r2SCAN+rVV10 run on 2H-phase MoS₂ (P63/mmc) with 6.25% substitution of Se for S (dopant density 2.3×10²¹ cm⁻³), bulk van der Waals crystal, ordered neutral dopants, lattice fixed at undoped-host r2SCAN+rVV10 values, 3m site (remark: not checked against measurements) finished: interatomic distance from Se averaged over its first nearest neighbors (1NN) = 2.520 Å, Se off-centering distance = 0.14 Å, mean nearest-neighbour distance at the substitution site in the pristine host = 2.405 Å